bare β-Ga2O3(010), surface O atom (bonded to 2 Ga, and to Zr of the adsorbate; 0.1 Å below the adsorbate-free surface's top heavy atom; one of 2 alike) beside reacted ZrCl4 (split into Cl3Zr (on Ga and O) and Cl (on Ga)), coverage 0.73 per nm² by r²SCAN+rVV10 (remark: the surface is metastable, as it has a lower form; other products may be lower) => length of the shortest oxygen–gallium bond 1.84 Å, distance from O to its farthest bonded Ga neighbor 2.01 Å, interatomic distance of the O-Zr bond (substrate to adsorbate) 2.10 Å